First-principles data

| formula | symmetry | system | method | result | measured |
|---|---|---|---|---|---|
| HfAu5Zn4 | P4/mmm, No. 123 | (001) in-plane biaxial strain of +1% | r2SCAN | unit-cell parameter a 3.176 Å; c 16.27 Å; ρ_calc 14.42 g/cm3; mean nearest-neighbour (NN) spacing 2.756 Å; min. Zn–1NN distance 2.735 Å; longest Zn bond length in the first coordination shell 2.756 Å | - |
| Zr2CrAg | P4/mmm, No. 123 | - | r2SCAN | unit-cell parameter a 3.223 Å; c 7.146 Å; ρ_calc 7.657 g/cm3; mean nearest-neighbour (NN) spacing 2.828 Å | - |
| La2Pt3Ag3 | Amm2, No. 38 | (001) in-plane biaxial strain of +2.4% | r2SCAN | unit-cell parameter a 4.703 Å; unit-cell parameter b 5.986 Å; c 12.30 Å; ρ_calc 11.38 g/cm3; mean nearest-neighbour (NN) spacing 2.879 Å; min. Ag–1NN distance 2.815 Å | - |
| Mn2Ga5 | P4/mbm, No. 127 | (001) in-plane biaxial strain of -1.5% | r2SCAN | unit-cell parameter a 8.667 Å; c 2.705 Å; ρ_calc 7.494 g/cm3; mean nearest-neighbour (NN) spacing 2.596 Å; min. Mn–1NN distance 2.581 Å; longest Mn bond length in the first coordination shell 2.705 Å | unstrained Mn2Ga5 (Mn2Hg5 type, P4/mbm): a = 8.803, c = 2.694 Å |
| Hf3IrHg2Al3 | P-62m | at 12 GPa | r2SCAN | unit-cell parameter a 6.616 Å; c 4.062 Å; ρ_calc 13.05 g/cm3; mean nearest-neighbour (NN) spacing 2.608 Å; Hg-site bond length averaged over the 9 nearest neighbours 2.768 Å | - |
| ordered Hg0.5Zn0.5Se | Cm, No. 8 | uniaxially strained by +0.75% along [11-20] | HSE06 | unit-cell parameter a 7.299 Å; unit-cell parameter b 4.192 Å; c 7.303 Å; ρ_calc 6.688 g/cm3; mean nearest-neighbour (NN) spacing 2.522 Å; min. Se–1NN distance 2.460 Å | - |
| Au5Al2 | I4/mmm, No. 139 | at 2.5 gigapascals | r2SCAN | unit-cell parameter a 3.326 Å; c 20.68 Å; ρ_calc 15.08 g/cm3; mean nearest-neighbour (NN) spacing 2.741 Å; Au-site bond length averaged over the 14 nearest neighbours 2.971 Å | Au5Al2 (orthorhombic) at ambient pressure: density = 14.9 g/cm³ |
| AlTaNi2 | P4/mmm, No. 123 | - | r2SCAN | unit-cell parameter a 2.789 Å; c 6.598 Å; ρ_calc 10.52 g/cm3; mean nearest-neighbour (NN) spacing 2.513 Å | - |